Relaxed structures from a DFT study of Y at the Σ11 (113)[1-10] symmetric tilt grain boundary in fcc Cu

They can include metastable forms and reference structures, such as a clean host or a free molecule. Learned potentials proposed many of the starting structures, and made any amorphous part.

A slab (Cu175Y), relaxed in r2SCAN with the first 24 atoms held:
176
Lattice="5.0567 -8.3857 0 5.0567 8.3857 0 0 0 35.59" pbc="T T F"
Cu 3.157 -3.975 16.061
Cu 5.686 -3.975 16.061
Cu 1.893 0.218 16.061
Cu 4.422 0.218 16.061
Cu 6.95 0.218 16.061
Cu 9.479 0.218 16.061
Cu 3.157 4.411 16.061
Cu 5.686 4.411 16.061
Cu 5.686 -6.247 17.254
Cu 1.893 -2.054 17.254
Cu 4.422 -2.054 17.254
Cu 6.95 -2.054 17.254
Cu 3.158 2.139 17.254
Cu 5.686 2.139 17.254
Cu 8.214 2.139 17.254
Cu 4.422 6.332 17.254
Cu 3.157 -3.977 18.452
Cu 5.686 -3.977 18.452
Cu 1.893 0.216 18.452
Cu 4.422 0.216 18.452
Cu 6.95 0.216 18.452
Cu 9.479 0.216 18.452
Cu 3.157 4.409 18.452
Cu 5.686 4.409 18.452
Cu 4.448 -4.371 6.507
Cu 6.976 -4.371 6.507
Cu 0.655 -0.178 6.507
Cu 3.184 -0.178 6.507
Cu 5.712 -0.178 6.507
Cu 8.24 -0.178 6.507
Cu 4.448 4.015 6.507
Cu 6.976 4.015 6.507
Cu 4.448 -6.658 7.432
Cu 3.184 -2.465 7.431
Cu 5.712 -2.465 7.431
Cu 8.241 -2.465 7.432
Cu 1.92 1.728 7.432
Cu 4.448 1.728 7.432
Cu 6.976 1.728 7.431
Cu 5.712 5.92 7.432
Cu 3.182 -4.777 8.559
Cu 5.71 -4.777 8.559
Cu 1.917 -0.584 8.56
Cu 4.446 -0.584 8.56
Cu 6.974 -0.584 8.559
Cu 9.503 -0.584 8.56
Cu 3.182 3.609 8.559
Cu 5.71 3.609 8.559
Cu 5.707 -7.045 9.624
Cu 1.915 -2.852 9.624
Cu 4.443 -2.852 9.624
Cu 6.971 -2.852 9.624
Cu 3.179 1.341 9.624
Cu 5.707 1.341 9.625
Cu 8.235 1.341 9.624
Cu 4.443 5.534 9.624
Cu 4.439 -5.135 10.709
Cu 6.968 -5.135 10.709
Cu 0.647 -0.942 10.71
Cu 3.175 -0.942 10.71
Cu 5.704 -0.942 10.709
Cu 8.232 -0.942 10.709
Cu 4.439 3.251 10.709
Cu 6.968 3.251 10.709
Cu 3.17 -3.225 11.783
Cu 5.698 -3.225 11.782
Cu 1.906 0.968 11.783
Cu 4.434 0.968 11.783
Cu 6.963 0.968 11.783
Cu 9.491 0.968 11.782
Cu 3.17 5.161 11.782
Cu 5.698 5.161 11.782
Cu 5.695 -5.515 12.87
Cu 1.902 -1.323 12.871
Cu 4.43 -1.322 12.87
Cu 6.959 -1.323 12.87
Cu 3.166 2.871 12.87
Cu 5.695 2.871 12.869
Cu 8.223 2.87 12.87
Cu 4.43 7.063 12.871
Cu 4.427 -3.605 13.929
Cu 6.955 -3.605 13.928
Cu 0.634 0.588 13.928
Cu 3.163 0.588 13.929
Cu 5.691 0.588 13.929
Cu 8.219 0.588 13.929
Cu 4.427 4.781 13.928
Cu 6.955 4.781 13.928
Cu 4.425 -5.893 15.046
Cu 3.161 -1.7 15.046
Cu 5.689 -1.7 15.045
Cu 8.217 -1.7 15.046
Cu 1.897 2.493 15.045
Cu 4.425 2.493 15.045
Cu 6.953 2.493 15.045
Cu 5.689 6.685 15.046
Cu 4.425 -5.894 19.462
Cu 3.16 -1.701 19.46
Cu 5.69 -1.702 19.459
Cu 8.218 -1.702 19.46
Cu 1.896 2.491 19.461
Cu 4.424 2.491 19.462
Cu 6.954 2.492 19.462
Cu 5.689 6.684 19.461
Cu 4.43 -3.604 20.587
Cu 6.957 -3.604 20.587
Cu 0.637 0.589 20.591
Cu 3.163 0.589 20.587
Cu 5.693 0.587 20.582
Cu 8.224 0.587 20.587
Cu 4.428 4.78 20.587
Cu 6.958 4.78 20.587
Cu 5.696 -5.515 21.638
Cu 1.904 -1.324 21.634
Cu 4.433 -1.325 21.632
Cu 6.96 -1.325 21.632
Cu 3.164 2.871 21.638
Cu 5.695 2.869 21.633
Cu 8.228 2.869 21.638
Cu 4.432 7.062 21.634
Cu 3.174 -3.227 22.733
Cu 5.699 -3.227 22.737
Cu 1.906 0.968 22.74
Cu 4.434 0.968 22.723
Cu 6.963 0.967 22.722
Cu 9.491 0.968 22.739
Cu 3.167 5.159 22.733
Cu 5.699 5.159 22.73
Cu 4.441 -5.131 23.811
Cu 6.963 -5.131 23.812
Cu 0.646 -0.942 23.794
Cu 3.183 -0.94 23.793
Cu 5.703 -0.945 23.797
Cu 8.222 -0.941 23.794
Cu 4.437 3.253 23.799
Cu 6.968 3.252 23.797
Cu 5.707 -7.035 24.895
Cu 1.922 -2.852 24.878
Cu 4.447 -2.85 24.896
Cu 6.968 -2.85 24.896
Cu 3.181 1.347 24.882
Cu 5.707 1.33 24.86
Cu 8.232 1.348 24.882
Cu 4.436 5.533 24.879
Cu 1.936 -0.562 25.932
Cu 9.486 -0.562 25.933
Cu 3.186 -4.76 25.975
Cu 5.711 -4.762 25.997
Cu 4.45 -0.571 25.978
Cu 6.973 -0.571 25.977
Cu 3.18 3.625 25.976
Cu 5.711 3.613 25.953
Cu 3.182 -2.47 27.035
Cu 8.245 -2.471 27.035
Cu 4.463 1.698 27.001
Cu 6.963 1.697 27.001
Cu 5.714 5.87 26.992
Cu 4.461 -6.678 27.069
Cu 5.713 -2.493 27.051
Cu 1.907 1.71 27.07
Cu 0.659 -0.273 28.025
Cu 4.453 -4.386 28.194
Cu 6.977 -4.384 28.194
Cu 5.715 -0.176 28.176
Cu 3.17 -0.14 28.217
Cu 8.26 -0.142 28.215
Cu 4.464 4.058 28.153
Cu 6.965 4.055 28.153
Cu 1.913 -2.058 29.095
Cu 4.444 -2.089 29.094
Cu 6.988 -2.089 29.095
Cu 5.714 2.122 29.084
Cu 3.31 2.166 29.066
Cu 8.119 2.163 29.065
Cu 4.462 6.329 29.096
Y 5.717 -6.567 29.705

A slab (Cu175Y), relaxed in r2SCAN with the first 24 atoms held:
176
Lattice="5.0567 -8.3857 0 5.0567 8.3857 0 0 0 35.59" pbc="T T F"
Cu 3.157 -3.975 16.061
Cu 5.686 -3.975 16.061
Cu 1.893 0.218 16.061
Cu 4.422 0.218 16.061
Cu 6.95 0.218 16.061
Cu 9.479 0.218 16.061
Cu 3.157 4.411 16.061
Cu 5.686 4.411 16.061
Cu 5.686 -6.247 17.254
Cu 1.893 -2.054 17.254
Cu 4.422 -2.054 17.254
Cu 6.95 -2.054 17.254
Cu 3.158 2.139 17.254
Cu 5.686 2.139 17.254
Cu 8.214 2.139 17.254
Cu 4.422 6.332 17.254
Cu 3.157 -3.977 18.452
Cu 5.686 -3.977 18.452
Cu 1.893 0.216 18.452
Cu 4.422 0.216 18.452
Cu 6.95 0.216 18.452
Cu 9.479 0.216 18.452
Cu 3.157 4.409 18.452
Cu 5.686 4.409 18.452
Cu 4.448 -4.371 6.507
Cu 6.977 -4.371 6.507
Cu 0.656 -0.178 6.507
Cu 3.184 -0.178 6.507
Cu 5.712 -0.178 6.507
Cu 8.24 -0.178 6.507
Cu 4.448 4.015 6.507
Cu 6.976 4.015 6.507
Cu 4.448 -6.658 7.431
Cu 3.184 -2.465 7.431
Cu 5.713 -2.465 7.431
Cu 8.241 -2.465 7.431
Cu 1.92 1.728 7.432
Cu 4.449 1.728 7.432
Cu 6.976 1.728 7.431
Cu 5.713 5.921 7.431
Cu 3.182 -4.777 8.559
Cu 5.71 -4.777 8.559
Cu 1.918 -0.584 8.559
Cu 4.446 -0.584 8.559
Cu 6.974 -0.584 8.559
Cu 9.503 -0.584 8.56
Cu 3.182 3.609 8.559
Cu 5.71 3.609 8.56
Cu 5.707 -7.045 9.624
Cu 1.915 -2.852 9.624
Cu 4.443 -2.852 9.624
Cu 6.972 -2.852 9.624
Cu 3.179 1.341 9.624
Cu 5.708 1.341 9.624
Cu 8.236 1.341 9.624
Cu 4.443 5.534 9.624
Cu 4.44 -5.135 10.709
Cu 6.968 -5.135 10.709
Cu 0.647 -0.942 10.709
Cu 3.175 -0.942 10.709
Cu 5.704 -0.942 10.709
Cu 8.232 -0.942 10.71
Cu 4.44 3.251 10.71
Cu 6.968 3.251 10.709
Cu 3.17 -3.225 11.782
Cu 5.698 -3.225 11.782
Cu 1.906 0.968 11.782
Cu 4.435 0.968 11.783
Cu 6.963 0.968 11.782
Cu 9.491 0.968 11.782
Cu 3.17 5.161 11.782
Cu 5.699 5.161 11.782
Cu 5.695 -5.515 12.87
Cu 1.902 -1.323 12.87
Cu 4.431 -1.323 12.87
Cu 6.959 -1.322 12.871
Cu 3.166 2.871 12.87
Cu 5.695 2.871 12.87
Cu 8.223 2.87 12.87
Cu 4.431 7.063 12.87
Cu 4.427 -3.605 13.928
Cu 6.955 -3.605 13.928
Cu 0.634 0.588 13.928
Cu 3.163 0.588 13.928
Cu 5.691 0.588 13.929
Cu 8.219 0.588 13.929
Cu 4.427 4.781 13.928
Cu 6.955 4.781 13.928
Cu 4.425 -5.893 15.045
Cu 3.161 -1.7 15.045
Cu 5.689 -1.7 15.046
Cu 8.218 -1.7 15.046
Cu 1.897 2.493 15.046
Cu 4.425 2.493 15.045
Cu 6.953 2.493 15.046
Cu 5.689 6.686 15.045
Cu 4.426 -5.894 19.462
Cu 3.159 -1.702 19.459
Cu 5.689 -1.702 19.458
Cu 8.218 -1.702 19.457
Cu 1.896 2.493 19.462
Cu 4.423 2.491 19.463
Cu 6.952 2.491 19.459
Cu 5.69 6.684 19.459
Cu 4.431 -3.605 20.586
Cu 6.958 -3.604 20.587
Cu 0.638 0.59 20.588
Cu 3.162 0.59 20.588
Cu 5.692 0.588 20.586
Cu 8.223 0.588 20.585
Cu 4.426 4.78 20.587
Cu 6.957 4.78 20.588
Cu 5.699 -5.513 21.64
Cu 1.903 -1.324 21.634
Cu 4.433 -1.323 21.627
Cu 6.96 -1.325 21.626
Cu 3.164 2.873 21.642
Cu 5.693 2.868 21.632
Cu 8.228 2.868 21.631
Cu 4.431 7.061 21.627
Cu 3.175 -3.229 22.731
Cu 5.702 -3.224 22.737
Cu 1.906 0.976 22.74
Cu 4.432 0.969 22.734
Cu 6.964 0.963 22.725
Cu 9.494 0.968 22.733
Cu 3.167 5.163 22.738
Cu 5.694 5.157 22.732
Cu 4.448 -5.133 23.804
Cu 6.967 -5.114 23.824
Cu 0.643 -0.94 23.785
Cu 3.178 -0.94 23.784
Cu 5.706 -0.945 23.79
Cu 8.228 -0.944 23.79
Cu 6.967 3.246 23.781
Cu 4.428 3.253 23.806
Cu 5.72 -7.023 24.893
Cu 1.914 -2.857 24.87
Cu 4.45 -2.854 24.887
Cu 6.971 -2.844 24.911
Cu 5.707 1.339 24.874
Cu 8.236 1.339 24.874
Cu 3.164 1.363 24.894
Cu 4.436 5.532 24.889
Cu 3.179 -4.769 25.937
Cu 1.918 -0.586 25.922
Cu 4.434 -0.568 25.928
Cu 9.516 -0.567 25.928
Cu 5.714 3.616 25.937
Cu 5.73 -4.738 26.037
Cu 6.974 -0.563 25.96
Cu 3.164 3.648 26.036
Cu 4.467 -6.673 27.01
Cu 3.189 -2.528 27.028
Cu 4.431 1.71 27.008
Cu 6.977 1.712 27.022
Cu 5.706 5.857 27.029
Cu 5.725 -2.461 27.06
Cu 8.225 -2.462 27.062
Cu 1.92 1.692 27.093
Cu 0.69 -0.3 28.096
Cu 3.155 -0.298 28.094
Cu 5.633 -0.12 28.092
Cu 8.327 -0.12 28.094
Cu 4.368 -4.437 28.158
Cu 4.531 3.948 28.158
Cu 6.979 3.979 28.152
Y 6.977 -4.202 29.04
Cu 1.923 -2.172 29.105
Cu 4.519 -2.126 29.112
Cu 5.745 2.082 29.121
Cu 8.213 2.084 29.122
Cu 4.383 6.257 29.111
Cu 5.597 -6.565 29.157
Cu 3.304 1.821 29.155
Cu 6.979 -1.571 29.327
